formula  case  functional  remark  reaction energy (each species adsorbed separately) [eV]
chd ligand loss on Ru(101̄5) (Ru(C₆H₆)(chd)* → Ru(C₆H₆)* + chd*)  chd: 1,3-cyclohexadiene  RPBE//rev-vdW-DF2  this method puts whole depositions too far uphill  -2.54